Computed values

Calculations on subsurface N (interstitial) at stepped Mo(321) (1.8 N nm⁻², minimum-energy subsurface site no deeper than 2.15 Å) with BEEF-vdW on rescaled rev-vdW-DF2 geometries (remark: the same calculation in rev-vdW-DF2 missed its lab check on pure metals) yield a N absorption energy E_abs referenced to gas-phase NH3 − 3/2 H2 (negative values are exothermic) of 1.05 eV and a ΔE relative to on-surface N of 1.64 eV.
Calculations on a subsurface F interstitial in Al3Sc(111) (Al/Sc termination) (F areal density 1.1 nm⁻², energetically preferred site between 2.15 and 4.3 Å deep) with BEEF-vdW on rescaled rev-vdW-DF2 geometries (remark: the same calculation in rev-vdW-DF2 missed its lab check on pure metals) yield a ΔE_abs(F) vs. HF(g) − ½ H2(g) (< 0 exothermic) of 0.55 eV and a ΔE relative to on-surface F of 2.33 eV.
With BEEF-vdW on rescaled rev-vdW-DF2 geometries, we obtain for subsurface interstitial N under the Al/Ni-terminated NiAl(110) surface (1.4 N atoms/nm², most stable site 2.15 to 4.3 Å deep) (remark: the same calculation in rev-vdW-DF2 missed its lab check on pure metals) a N absorption energy E_abs referenced to gas-phase NH3 − 3/2 H2 (negative values are exothermic) of 2.32 eV and a ΔE relative to on-surface N of 1.57 eV.
Calculations on fluorine interstitial in the subsurface region of tetragonal MoSi2(112) (Si-terminated) (1.2 F nm⁻², minimum-energy subsurface site no deeper than 2.15 Å) with RPBE on rescaled rev-vdW-DF2 geometries (remark: the same calculation in rev-vdW-DF2 missed its lab check on pure metals; a host atom moved far off its site) yield a ΔE_abs(F) vs. HF(g) − ½ H2(g) (< 0 exothermic) of 2.68 eV and a ΔE relative to on-surface F of 4.26 eV.
Calculations on H at a subsurface interstitial site of Cu(110) (H areal density 1.8 nm⁻², energetically preferred site between 2.15 and 4.3 Å deep) with r²SCAN+rVV10 on rescaled rev-vdW-DF2 geometries (remark: the same calculation in rev-vdW-DF2 missed its lab check on pure metals) yield an E_abs = E(host + H) − E(host) − ½ E(H2, gas) of 0.45 eV and a ΔE relative to on-surface H of 0.67 eV.
Calculations on O at a subsurface interstitial site of Rh(110) (O areal density 1.6 nm⁻², energetically preferred site between 2.15 and 4.3 Å deep) with RPBE on rescaled rev-vdW-DF2 geometries (remark: the same calculation in rev-vdW-DF2 missed its lab check on pure metals) yield an E_abs (O reference: H2O(g) − H2(g), exothermic if < 0) of 3.84 eV and a ΔE relative to on-surface O of 3.41 eV.
Calculations on a subsurface O interstitial in NiSi(111) (Ni/Si termination) (axes b < a < c, 1.3 O atoms/nm², most stable site up to 2.15 Å deep) with RPBE on rescaled rev-vdW-DF2 geometries (remark: the same calculation in rev-vdW-DF2 missed its lab check on pure metals; a host atom moved far off its site; metastable, as a structure with a displaced host atom lies over 1 eV lower) yield an E_abs (O reference: H2O(g) − H2(g), exothermic if < 0) of 2.54 eV and a ΔE relative to on-surface O of 3.54 eV.
With rev-vdW-DF2, we obtain for subsurface interstitial F under the Si-terminated NiSi2(111) surface (2.0 F atoms/nm², most stable site 2.58 to 5.16 Å deep) (remark: this method missed its lab check on pure metals) a ΔE_abs(F) vs. HF(g) − ½ H2(g) (< 0 exothermic) of 2.00 eV and a ΔE relative to on-surface F of 3.52 eV.
With RPBE on rescaled rev-vdW-DF2 geometries, we obtain for subsurface H (interstitial) at stepped Ir(211) (H areal density 1.4 nm⁻², energetically preferred site between 2.15 and 4.3 Å deep) (remark: the same calculation in rev-vdW-DF2 missed its lab check on pure metals) an E_abs = E(host + H) − E(host) − ½ E(H2, gas) of 1.11 eV and a ΔE relative to on-surface H of 1.74 eV.
With BEEF-vdW on rescaled rev-vdW-DF2 geometries, we obtain for O at a subsurface interstitial site of Ru(10-10) (1.4 O nm⁻², minimum-energy subsurface site no deeper than 2.15 Å) (remark: the same calculation in rev-vdW-DF2 missed its lab check on pure metals) an E_abs (O reference: H2O(g) − H2(g), exothermic if < 0) of 3.37 eV and a ΔE relative to on-surface O of 3.65 eV.
Calculations on hydrogen interstitial in the subsurface region of tetragonal WSi2(112) (Si-terminated) (H areal density 1.2 nm⁻², energetically preferred site between 2.15 and 4.3 Å deep) with RPBE on rescaled rev-vdW-DF2 geometries (remark: the same calculation in rev-vdW-DF2 missed its lab check on pure metals) yield an E_abs = E(host + H) − E(host) − ½ E(H2, gas) of 1.13 eV and a ΔE relative to on-surface H of 1.69 eV.
With rev-vdW-DF2, we obtain for O absorbed interstitially just under the Si-terminated CoSi2(111) surface (O areal density 2.0 nm⁻², energetically preferred site between 2.58 and 5.16 Å deep) (remark: this method missed its lab check on pure metals; the thin clean slab is slightly more stable with its upper planes slid) an E_abs (O reference: H2O(g) − H2(g), exothermic if < 0) of 1.06 eV and a ΔE relative to on-surface O of 1.20 eV.
Calculations on an interstitial C atom beneath the C54-TiSi2(111) surface with Si termination (axes a < b < c, 1.5 C atoms/nm², most stable site 2.15 to 4.3 Å deep) with rev-vdW-DF2 (remark: this method missed its lab check on pure metals; the clean surface is partly reconstructed) yield an absorption energy E_abs (C from gaseous CH4 minus 2 H2, negative values exothermic) of 2.91 eV.
With BEEF-vdW on rescaled rev-vdW-DF2 geometries, we obtain for subsurface interstitial O under the Pd(100) surface (1.6 O atoms/nm², most stable site 2.15 to 4.3 Å deep) (remark: the same calculation in rev-vdW-DF2 missed its lab check on pure metals) an E_abs (O reference: H2O(g) − H2(g), exothermic if < 0) of 2.81 eV and a ΔE relative to on-surface O of 1.53 eV.
With BEEF-vdW on rescaled rev-vdW-DF2 geometries, we obtain for F at a subsurface interstitial site of W(110) (1.8 F nm⁻², minimum-energy subsurface site no deeper than 2.15 Å) (remark: the same calculation in rev-vdW-DF2 missed its lab check on pure metals) a ΔE_abs(F) vs. HF(g) − ½ H2(g) (< 0 exothermic) of 4.84 eV and a ΔE relative to on-surface F of 6.00 eV.
With BEEF-vdW on rescaled rev-vdW-DF2 geometries, we obtain for S absorbed interstitially just under the Al-terminated RuAl(100) surface (S areal density 1.4 nm⁻², energetically preferred site between 2.15 and 4.3 Å deep) (remark: the same calculation in rev-vdW-DF2 missed its lab check on pure metals) an E_abs (S reference: H2S(g) − H2(g), exothermic if < 0) of 2.87 eV and a ΔE relative to on-surface S of 4.63 eV.